Simulation summary

[PET-OMat-S (machine-learned potential)] Heusler NbNi2Sn, (110) slab, 6.5 Å film: surface energy per unit area = 1.37 J/m2
[DFT-r2SCAN] MgCd2HgS4 [#121], As substitutional on S (As_S), 1 in 16 (remark: doubtful): total magnetization of the cell = 0.333 μ_B, max. atomic spin moment m_s = 0.107 μ_B
[DFT-PBEsol] MgCdZn2Te4 [#82], vanadium substitutional on Zn (site 1 of 2), 1 in 8: theoretical energy gap between occupied and unoccupied states = 0.000 eV
[DFT-r2SCAN] CaPt2GaSi [#129], (100) slab, 4.1 Å film: average nearest-neighbor distance = 2.486 Å, distance between the top and bottom atomic planes of the slab = 2.404 Å, shortest nearest-neighbor distance = 2.333 Å
[DFT-r2SCAN] Li3MgRh4Zn4 [#8]: electronic density of states near the Fermi level (within about 0.4 eV) = 0.409 states/eV per atom, ΔH_mix relative to MgRhZn (Amm2) and LiRhZn (Amm2) = 15.37 meV/atom
[r2SCAN+rVV10] WRh [#123], (110) slab, 7.7 Å film (remark: doubtful: it includes the strain energy of another functional's geometry): surface energy per unit area = 3.67 J/m2
[r2SCAN+D3(BJ)] HfZr2S4Se2 [#164], neutral antisite Zr on the Hf sublattice (Zr_Hf), 63-atom cell: theoretical largest energy gap near the Fermi level = 0.866 eV, theoretical energy gap between occupied and unoccupied states = 0.866 eV
[r2SCAN+SOC] HfTa2N [P4/nmm], Sn substituting for Hf, 1 in 8: electronic density of states near the Fermi level (within about 0.4 eV) = 0.649 states/eV per atom